r2SCAN meta-GGA gives the Ta-Ni-Zn compound Ta2NiZn3 (space group #194) an elastic constant C11 of 317 GPa, an elastic constant C12 of 115 GPa, an elastic constant C13 of 118 GPa, an elastic constant C33 of 302 GPa and an elastic constant C44 of 110 GPa.

r2SCAN meta-GGA gives the La-Ag-Ga compound La5AgGa4 (space group #123) an elastic constant C11 of 77.5 GPa, an elastic constant C12 of 41.2 GPa, an elastic constant C13 of 46.0 GPa, an elastic constant C33 of 75.1 GPa, an elastic constant C44 of 33.4 GPa and an elastic constant C66 of 41.2 GPa.

r²SCAN+U predicts that CaCo4O8 (calcium cobalt oxide) (space group #12) has an elastic constant C11 of 301 GPa, an elastic constant C12 of 84.5 GPa, an elastic constant C13 of 36.5 GPa, an elastic constant C22 of 306 GPa, an elastic constant C23 of 40.9 GPa and an elastic constant C33 of 124 GPa.

r2SCAN meta-GGA predicts that CuPd3F9 (space group Cc) has an elastic constant C46 of -0.9 GPa.

r2SCAN meta-GGA predicts that YMgCu (space group C2/m) has an elastic constant C11 of 80.9 GPa, an elastic constant C12 of 55.4 GPa, an elastic constant C13 of 37.5 GPa, an elastic constant C22 of 69.1 GPa, an elastic constant C23 of 57.7 GPa and an elastic constant C33 of 81.9 GPa.

r2SCAN meta-GGA predicts that AgPtF6 (silver platinum fluoride) (space group #15) has an elastic constant C44 of 8.8 GPa, an elastic constant C55 of 24.6 GPa, an elastic constant C66 of 12.8 GPa, an elastic constant C15 of -6.4 GPa, an elastic constant C25 of 5.3 GPa and an elastic constant C35 of 8.8 GPa.

r²SCAN+rVV10 predicts that Cu2CrSe4 (space group I-42m) has an elastic constant C11 of 93.8 GPa, an elastic constant C12 of 19.2 GPa, an elastic constant C13 of 14.7 GPa, an elastic constant C33 of 34.3 GPa, an elastic constant C44 of 12.8 GPa and an elastic constant C66 of 21.8 GPa.

r²SCAN+rVV10 predicts that C23H28NO3P (space group P1) has an elastic constant C11 of 17.4 GPa, an elastic constant C12 of 6.3 GPa, an elastic constant C13 of 6.4 GPa, an elastic constant C22 of 19.7 GPa, an elastic constant C23 of 13.3 GPa and an elastic constant C33 of 19.8 GPa.